Simulation summary

triclinic CuNbVO6 (space group P1) by MACE-MPA-0 (machine-learned potential) -> V/N 14.2 Å³/atom